formula & symmetry & case & method & remark & result \\
\hline
β-Si$_{3}$N$_{4}$ (0001) facet functionalized with NH$_{2}$ at 6.0/nm² and NH at 6.0/nm² & - & C atom (in a molecule with no bond to the surface; bonded to N and 2 C; C-N 1.35 Å, C-C 1.39 to 1.41 Å) of intact adsorbed benzotriazole, coverage 0.67 per nm² & HSE06 ΔSCF on r²SCAN+rVV10 geometries & not checked against measurements & core-level C 1s binding-energy shift (relative to C bonded to N and 2 C in gaseous benzotriazole, 1.36, 1.39 and 1.41 Å from its heavy neighbours) -1.77 eV \\
amorphous indium-zinc oxide (1:2 In:Zn) & - & O atom (bonded to 2 In and 2 Zn; 3.35 Å from the defect) at an O vacancy holding one H (charge -1; as H on metal; the missing O was bonded to 3 In and 2 Zn; nearest metals In at 1.8 Å, Zn at 2.1 Å, In at 2.3 Å, In at 2.8 Å and Zn at 2.9 Å) & LAK on r²SCAN geometries & such values missed their lab check; a learned potential made the glass; it may ionize in a larger cell; metals trap two of the electrons, and in HSE06 such forms are almost never as stable as charge +1; the sign means little, as η is near 1 & electric quadrupole coupling constant C_Q of the O-17 nucleus -1.35 MHz \\
amorphous indium-zinc oxide (2:1 In:Zn) & - & O atom (bonded to 3 In and 1 Zn at 2.01 to 2.25 Å), defect-free, quenched sample 7 & LAK on r²SCAN geometries & such values missed their lab check; a learned potential made the glass & electric quadrupole coupling constant C_Q of the O-17 nucleus 2.41 MHz \\
the reaction AlH2(N(CH3)3)* → AlH2* + N(CH3)3* on Al/Cu-terminated η2-CuAl(001) (axes b < c < a) & - & - & rev-vdW-DF2 & this method missed its lab check & barrier height from the adsorbed reactant to the transition state 0.81 eV \\
InGaZnO$_{4}$ (IGZO) & P2/m, #10 & tungsten substituting for indium complexed with a zinc vacancy ($\mathrm{W_{In}}$–$\mathrm{V_{Zn}}$), Ga and Zn ordered in rows, charge 0, spin 1/2, on the In site with 6 O at a mean 2.19 Å, about C1 symmetry, nucleus: In with 6 O at 2.16 to 2.21 Å, 3.48 Å from the atom with the most spin & r²SCAN on HSE06 geometries & sensitive to the k-mesh; rough, as it's sensitive to the k-mesh; the isotropic part lacks core polarization & isotropic hyperfine coupling constant a$_{iso}$ for ¹¹⁵In 143 MHz; b(¹¹⁵In) (A∥ = a + 2b) 1.94 MHz \\
IrO$_{2}$ (iridium oxide) & P4$_{2}$/mnm, #136 & iodine interstitial ($\mathrm{I_{i}}$), most stable site, I next to 3 O and 1 Ir, host Ir displaced off the lattice sites & DFT-r2SCAN & - & q$_{Bader}$(I) 1.92 e; volume of the I atom's Bader basin 14.1 Å³ \\
RuAl(110) with 1.0 Br per square nanometre adsorbed on its terrace & - & etch step *Ru + *Br → RuBr(g) (the Ru is an adatom, and takes Br from the terrace), 1.00 nm² cell & r²SCAN+rVV10 & not checked against measurements; r2SCAN+rVV10's magnetism here may be an artefact; the open-shell product is less sure & net reaction energy after product desorption 5.32 eV \\
Si–O bond cleavage in Si(OH)$_{3}$-OSi(OH)$_{3}$ (a cluster model of SiO$_{2}$) by HF in aqueous solution & - & 2 further explicit waters, etchant at 1 mol/L, associative path & LC-ωPBE-D3(BJ)/SMD//B3LYP-D4 & this method missed its lab check & activation free energy at 25 °C (largest rise from the reactants or any earlier minimum) 60.8 kJ/mol; base-10 logarithm of the per-bond Eyring rate in s⁻¹ at 25 °C and an etchant concentration of 1 mol L⁻¹ 2.1 \\
the aqueous cleavage of the Ge-O bond of Ge(OH)3-OSiH3 (a cluster model of SiGe's oxide) by F⁻ & - & 6 further explicit waters, etchant at 1 mol/L, associative path & r²SCAN-D4/SMD//B3LYP-D4 & this method missed its lab check & ΔG(separated reactants → reactant complex) at 25 °C -7.3 kJ/mol; Gibbs free energy change at 25 °C from the separated reactants to transition state 1 (Ge-F bond-forming step) 19.2 kJ/mol; Gibbs energy of the addition intermediate at 25 °C measured from the isolated reactants -8.5 kJ/mol; ΔG‡(TS2) with respect to the separated reactants for Ge–O bond scission at 25 °C 38.3 kJ/mol; free energy of the product complex with respect to the isolated reactants at 25 °C 6.8 kJ/mol \\
substitutional Mn on a Si site at the C54 TiSi$_{2}$(001)/bilayer graphene coincidence interface & - & substituting for Si 2.0 Å from the interface plane, one solute atom per 0.59 nm², matched at 1:4 surface cells, rotated by 0.1°, graphene strained by -2.8% and -3.4%, with a the shortest axis and c the longest & r²SCAN+rVV10 & not checked against measurements; an idealized interface, with no sites tried inside the graphene & bulk-to-segregation-site energy difference for the solute, substitutional in bulk TiSi$_{2}$ as reference (negative = exothermic segregation) -1.83 eV \\
TS1 structure for attack of NH$_{3}$ on In(OH)$_{2}$(H$_{2}$O)-OIn(OH)$_{2}$(H$_{2}$O) (a molecular model of In$_{2}$O$_{3}$) leading to In–O cleavage in water & - & 3 further explicit waters, etchant at 1 mol/L, a path on which the metal first binds the new group; at this point: In-N forms & B3LYP-D4/C-PCM & - & imaginary frequency (absolute value) 124 cm⁻¹; ∠(forming bond, bond to LG) 64 ° \\
oxidative addition reaction IrCl(CO)$_{3}$ + CH$_{3}$OH → IrH(CH$_{3}$O)Cl(CO)$_{3}$ in the gas phase & - & - & r²SCAN-D4//ωB97X-D3(BJ) & the same calculation in ωB97M-V missed its lab check on transition metals' reaction enthalpies & ΔH$_{r}$(T = 298 K) 39.7 kJ/mol \\
gaseous SiO(OH) & - & name: hydroxooxosilicon & binary-encounter-Bethe (BEB) theory on G0W0 levels//ωB97X-D3(BJ) & this method missed its lab check & peak value of the total electron ionisation cross-section Q$_{ion}$ 6.51 Å² \\
clean rhenium (0001) surface & - & ordered monolayer of the thiol C8H18S (R-SH → RS* + ½ H2, R = octyl), 5.08 molecules per nm², 1 per cell & rev-vdW-DF2 & not checked against measurements & reaction energy per molecule relative to the uncoated surface and gas-phase molecules (negative = favorable) -2.53 eV; reaction energy per unit area relative to the uncoated surface and gas-phase molecules (negative = favorable) -12.9 eV/nm²; bare-substrate work function 5.26 eV \\
clean Ge(100)-p(2×2) with buckled dimers & - & Si atom (in Cl5Si2; bonded to 3 Cl and Si) of reacted Si2Cl6 (split into Cl5Si2 (on Ge) and Cl (on Ge)), coverage 0.78 per nm² & r²SCAN+rVV10 & other products may be lower & shortest Si–Cl bond length 2.03 angstrom; longest Si–Cl bond 2.08 angstrom; internuclear distance of the silicon-silicon bond 2.35 angstrom; vertical position with respect to the top non-H surface atom prior to adsorption 2.9 angstrom \\
gas-phase reaction between Ga(C$_{2}$H$_{5}$)$_{3}$ and atomic F yielding Ga(CH$_{3}$CH)(C$_{2}$H$_{5}$)$_{2}$ and HF by abstraction & - & - & transition-state theory with Eckart tunneling on ωB97M-V//ωB97X-D3(BJ) & in ωB97M-V at 300 °C it's limited by collisions, so only an upper bound; overstated, as the saddle lies below the reactants; the pair may be trapped as a complex & log10 of the high-pressure-limit rate constant (cm³ molecule⁻¹ s⁻¹) at 100 °C -9.3; log10 of the high-pressure-limit rate constant (cm³ molecule⁻¹ s⁻¹) at 200 °C -9.2; log10 of the high-pressure-limit rate constant (cm³ molecule⁻¹ s⁻¹) at 300 °C -9.2; log10 of the high-pressure-limit rate constant (cm³ molecule⁻¹ s⁻¹) at 400 °C -9.1 \\
Mn in the Σ = 5 (310) symmetric tilt boundary of fcc Ir, tilt axis [001] & - & substituting for Ir, 4.28 solute atoms per nm² & LDA + Landauer transport & the same calculation in r2SCAN missed its lab check on pure metals' clean boundaries; the solute changed the boundary's structure; what a magnetic solute adds depends strongly on the functional; may not be converged & RA of the spin-up channel alone 1.65 fΩ m²; specific resistance of the spin-down channel 1.38 fΩ m² \\
H-passivated Si(100)-2×1 surface made up of H–Si–Si–H dimers & - & band of the symmetric C-H stretch of CH3 bonded to C (mixed with the antisymmetric C-H stretch of CH3 bonded to O; 2 modes per cell) at the reacting site after the step Si-H* + Hf(MeCp)2Me(OMe) → Si-Hf(MeCp)2(OMe)* + CH4, 1.2 nm² cell & rev-vdW-DF2 & the product may have lower forms & bond length averaged over the stretching bonds 1.103 angstrom \\
amorphous multicomponent oxide with In, Ga and Zn cations in a mole ratio of 4:1:1 & - & O atom (bonded to 2 In and 1 Ga; 2.38 Å from the defect) at interstitial H (charge -1; as a hydroxyl; nearest metals In at 2.6 Å, In at 2.7 Å, In at 2.7 Å, In at 2.7 Å and In at 2.7 Å) & DFT-r2SCAN & not checked against measurements; a learned potential made the glass; the structure isn't a minimum in HSE06; it may ionize in a larger cell; metals trap two of the electrons, and in HSE06 such forms are almost never as stable as charge +1; without the cell's charged background, about 0.2 eV higher per unit of positive charge; with the core hole its sign may differ & initial-state O 1s core-level binding energy shift relative to the O average in the defect-free film 0.29 eV; initial-state ΔBE(O 1s) vs. the same atom without the defect -0.06 eV \\
aqueous-phase reaction of H2O with GeH$_{2}$(GeH$_{3}$)-GeH$_{3}$ (Ge cluster model) that breaks the Ge-Ge bond & - & 2 further explicit waters, in pure water, direct path with no adduct & ωB97M-V/SMD//B3LYP-D4 & this method missed its lab check; in ωB97M-V/SMD it lies below a neighboring minimum, so is no barrier from that side & G$_{rel}$ of the 2nd TS (2 H transfers, T = 25 °C, zero at isolated reactants) 166.8 kJ/mol \\
amorphous indium-zinc oxide (1:3 In:Zn) & - & O atom (bonded to 1 In and 2 Zn; to 2 In and 2 Zn without the defect; 2.80 Å from the defect) at an O vacancy holding one H (charge -1; as H on metal; the missing O was bonded to 3 In and 1 Zn; nearest metals Zn at 1.8 Å, In at 1.9 Å, Zn at 2.0 Å, In at 2.8 Å and In at 3.7 Å) & HSE06 on r²SCAN geometries & such values missed their lab check; a learned potential made the glass; it may ionize in a larger cell; metals trap two of the electrons, and in HSE06 such forms are almost never as stable as charge +1; includes a lasting rearrangement of the glass & electric quadrupole coupling constant C_Q of the O-17 nucleus 4.12 MHz \\
planar-constrained hexagonal h-GaN with 16.7% of the cations replaced by Mg and 16.7% by Zr & - & clamped to the wurtzite phase's (0001) plane at +2% biaxial strain, one quasi-random Ga32Mg8Zr8N48 cell & r²SCAN+rVV10 & not checked against measurements & energy difference from the wurtzite film, E − E$_{film}$(wurtzite) 239.3 meV per formula unit \\
CH$_{3}$NCH$_{2}$* on Si-terminated NbSi$_{2}$(10$\bar{1}$2) precovered with 13.7 Si*/nm² & - & 1.53 nm² cell & rev-vdW-DF2 & this method missed its lab check on clean surfaces; the surface itself rearranges; the layer rearranges into a lower form than its reference & binding energy to the surface (negative if bound) -1.92 eV; shift in adsorption energy vs. the clean surface (positive if weaker) -0.08 eV \\
a Si vacancy near the interface of Si3N4 on Si(111) & - & 3.7 Å into the Si from interface 1, at a site bonded to 4 Si & DFT-HSE06 & one site in one model; one charge is only metastable; the defect moves or rebonds away from this site; this method missed its lab check; includes rebonding & configuration-coordinate difference ΔQ between the +2 and 0 charge states 7.8 amu^½ Å \\